Calculated properties

Crystal; Space group; System; Theory; Remark; Result
(1 1 1) CuSn2 surface; Fm-3m; 11.1 Å film; r2SCAN+SOC; -; specific surface energy 0.47 J m⁻²
CuInSn2; P4/mmm; -; HSEsol; -; electronic density of states near the Fermi level (within about 0.2 eV) 0.372 states/eV per atom
Ca4CoNiO6; C2/m; -; CHGNet 0.3.0 (machine-learned potential); -; bulk elastic modulus 88 GPa
(1 1 0) Ti2WAl surface; P4/mmm; 4.6 Å film; DFT-LDA; -; work function Φ 4.59 eV
Sc2Rh5B2Ge; P4/mbm; Ti atom occupying a Sc lattice site (Ti_Sc), 1 in 8; r2SCAN+SOC; doubtful: it includes the strain energy of another functional's geometry; energy of substitution 0.96 eV
alpha-magnesium nitride; -; W atom occupying a Mg lattice site (W_Mg), 1 in 24; BLYP; doubtful: it includes the strain energy of another functional's geometry; energy of substitution 4.62 eV
La3Zn2Al; P4/mmm; (110) surface, 10.4 Å film; r2SCAN+SOC; -; specific surface energy 0.81 J m⁻²
Ir4Zn3Si; I4/mmm; neutral Ir-on-Zn antisite (14-fold site), 32-atom cell; optPBE-vdW; -; electronic density of states near the Fermi level (within about 0.4 eV) 0.350 states/eV per atom